Calculated properties

Formula; System; Method; Remark; Result
(Y, Al) co-substituted perovskite CaTiO3 (1 Y on Ca sites and 1 Al on Ti sites per 8 formula units); stress-free P1 structure, one SQS configuration; r²SCAN+rVV10; not checked against measurements; "mean distance between calcium and its coordinating neighbours 2.458 Å; d_min of Ca bonds 2.310 Å; effective coordination number of Ca 7.6; largest Ca displacement magnitude u_max from ideal positions 0.25 Å; mean distance between yttrium and its coordinating neighbours 2.386 Å; d_min of Y bonds 2.292 Å"
Ruddlesden-Popper-type Ca3Hf2O7; (001) film at +2% biaxial strain, space group Cmc21; r²SCAN+rVV10; not checked against measurements; "mean distance between calcium and its coordinating neighbours 2.414 Å; d_min of Ca bonds 2.240 Å; effective coordination number of Ca 5.8; largest Ca displacement magnitude u_max from ideal positions 0.39 Å; mean distance between hafnium and its coordinating neighbours 2.095 Å; d_min of Hf bonds 2.046 Å"
perovskite phase of CaSnO3; Pnma symmetry, no applied stress; r²SCAN+rVV10; not checked against measurements; "mean distance between calcium and its coordinating neighbours 2.429 Å; effective coordination number of Ca 6.5; mean distance between tin and its coordinating neighbours 2.062 Å; effective coordination number of Sn 6"
CaZrO3 (structure type: defect pyrochlore); stress-free, space group Fd-3m; r²SCAN+rVV10; "not checked against measurements; the defect-pyrochlore cell is probably only metastable; the defect-pyrochlore cell's phonons weren't tested"; "mean distance between calcium and its coordinating neighbours 2.465 Å; effective coordination number of Ca 6; mean distance between zirconium and its coordinating neighbours 2.095 Å; effective coordination number of Zr 6"
(Y, Al) co-substituted perovskite CaTiO3 (4 Y on Ca sites and 4 Al on Ti sites per 8 formula units); stress-free P1 structure, one SQS configuration; r²SCAN+rVV10; not checked against measurements; "mean distance between calcium and its coordinating neighbours 2.449 Å; d_min of Ca bonds 2.296 Å; effective coordination number of Ca 7.6; largest Ca displacement magnitude u_max from ideal positions 0.27 Å; mean distance between yttrium and its coordinating neighbours 2.381 Å; d_min of Y bonds 2.269 Å"
perovskite phase of CaHfO3; P21/m phase, (001) film, biaxial strain of +1%; r²SCAN+rVV10; not checked against measurements; "mean distance between calcium and its coordinating neighbours 2.458 Å; d_min of Ca bonds 2.332 Å; effective coordination number of Ca 6.4; largest Ca displacement magnitude u_max from ideal positions 0.30 Å; mean distance between hafnium and its coordinating neighbours 2.086 Å; d_min of Hf bonds 2.068 Å"
Ruddlesden-Popper-type Ca2TiO4; (001) thin film, 0% biaxial epitaxial strain, Pbca symmetry; r²SCAN+rVV10; not checked against measurements; "mean distance between calcium and its coordinating neighbours 2.407 Å; d_min of Ca bonds 2.264 Å; effective coordination number of Ca 6; largest Ca displacement magnitude u_max from ideal positions 0.18 Å; mean distance between titanium and its coordinating neighbours 1.947 Å; d_min of Ti bonds 1.937 Å"
α-PbO2 phase of TiO2 with 1 calcium in place of titanium and 1 oxygen vacancy per 8 formula units; lowest-energy config. found, stress σ = 0, s.g. P1; r²SCAN+rVV10; "not checked against measurements; the α-PbO2-type cell is partly reconstructed; the α-PbO2-type cell's phonons weren't tested"; "mean distance between calcium and its coordinating neighbours 2.374 Å; effective coordination number of Ca 6.3; mean distance between titanium and its coordinating neighbours 1.925 Å; effective coordination number of Ti 5.2"
perovskite phase of CaTiO3; epitaxial (001) film, misfit strain -2%, Pm symmetry; r²SCAN+rVV10; not checked against measurements; "mean distance between calcium and its coordinating neighbours 2.433 Å; d_min of Ca bonds 2.278 Å; effective coordination number of Ca 7.5; largest Ca displacement magnitude u_max from ideal positions 0.30 Å; mean distance between titanium and its coordinating neighbours 1.933 Å; d_min of Ti bonds 1.887 Å"
perovskite CaTiO3 with 1 Zr for Ti in 8 formula units; stress-free, space group P1; r²SCAN+rVV10; not checked against measurements; "mean distance between calcium and its coordinating neighbours 2.457 Å; d_min of Ca bonds 2.290 Å; effective coordination number of Ca 7.4; largest Ca displacement magnitude u_max from ideal positions 0.30 Å; mean distance between titanium and its coordinating neighbours 1.953 Å; d_min of Ti bonds 1.884 Å"
B1 MgO with 4 substitutional Ca on the Mg sublattice per 16-formula-unit supercell; stress-free P1 structure, one SQS configuration; r²SCAN+rVV10; not checked against measurements; "mean distance between calcium and its coordinating neighbours 2.265 Å; d_min of Ca bonds 2.178 Å; effective coordination number of Ca 5.9; largest Ca displacement magnitude u_max from ideal positions 0.04 Å; mean distance between magnesium and its coordinating neighbours 2.143 Å; d_min of Mg bonds 2.040 Å"
Ruddlesden-Popper-type Ca3Ti2O7; (001) film at -2% biaxial strain, space group Cmc21; r²SCAN+rVV10; not checked against measurements; "mean distance between calcium and its coordinating neighbours 2.424 Å; d_min of Ca bonds 2.284 Å; effective coordination number of Ca 6.7; largest Ca displacement magnitude u_max from ideal positions 0.20 Å; mean distance between titanium and its coordinating neighbours 1.937 Å; d_min of Ti bonds 1.910 Å"
Ruddlesden-Popper-type Ca3Zr2O7; (001) film at -2% biaxial strain, space group Cmc21; r²SCAN+rVV10; not checked against measurements; "mean distance between calcium and its coordinating neighbours 2.355 Å; d_min of Ca bonds 2.254 Å; effective coordination number of Ca 5.3; largest Ca displacement magnitude u_max from ideal positions 0.39 Å; mean distance between zirconium and its coordinating neighbours 2.083 Å; d_min of Zr bonds 2.057 Å"
perovskite CaTiO3 with 2 Ga substituting for Ti and 1 O vacancy per 8 formula units; unstressed, most stable arrangement identified, Pm space group; r²SCAN+rVV10; not checked against measurements; "mean distance between calcium and its coordinating neighbours 2.457 Å; d_min of Ca bonds 2.274 Å; effective coordination number of Ca 7.3; largest Ca displacement magnitude u_max from ideal positions 0.28 Å; mean distance between titanium and its coordinating neighbours 1.953 Å; d_min of Ti bonds 1.920 Å"
perovskite CaTiO3 with 1 Mg substituting for Ti and 1 O vacancy per 8 formula units; lowest-energy config. found, stress σ = 0, s.g. P1; r²SCAN+rVV10; not checked against measurements; "mean distance between calcium and its coordinating neighbours 2.459 Å; d_min of Ca bonds 2.263 Å; effective coordination number of Ca 7.3; largest Ca displacement magnitude u_max from ideal positions 0.34 Å; mean distance between titanium and its coordinating neighbours 1.942 Å; d_min of Ti bonds 1.743 Å"
(Ga, F) co-substituted perovskite CaTiO3 (1 Ga on Ti sites and 1 F on O sites per 8 formula units); lowest-energy config. found, stress σ = 0, s.g. P1; r²SCAN+rVV10; not checked against measurements; "mean distance between calcium and its coordinating neighbours 2.457 Å; d_min of Ca bonds 2.305 Å; effective coordination number of Ca 7.6; largest Ca displacement magnitude u_max from ideal positions 0.29 Å; mean distance between titanium and its coordinating neighbours 1.950 Å; d_min of Ti bonds 1.803 Å"